First-principles data

According to r2SCAN on HSE06 geometries, the gallium-sulfur pair (Ga_Ge–S_Ge) in germanium (Ge) (at the measured lattice, charge 0, spin 1/2, about C3v symmetry, nucleus: Ge with 4 Ge at 2.45 Å, 7.94 Å from the atom with the most spin, mean of 6 alike) (remark: the cell is far too small for this state; sensitive to the k-mesh; the isotropic part lacks core polarization) has an isotropic ⁷³Ge hyperfine constant of -12.9 MHz and a uniaxial part (A∥ − A_iso)/2 of the Ge-73 hyperfine tensor of -0.28 MHz.
According to PBEsol on HSE06 geometries, substitutional cadmium on the germanium site (Cd_Ge) in argutite (germanium dioxide) (charge -1, spin 1/2, about D2h symmetry, nucleus: Ge with 6 O at 1.85 to 1.91 Å, 3.45 Å from the atom with the most spin, mean of 4 alike) (remark: the isotropic part lacks core polarization) has an isotropic ⁷³Ge hyperfine constant of 1.54 MHz and a uniaxial part (A∥ − A_iso)/2 of the Ge-73 hyperfine tensor of -0.15 MHz.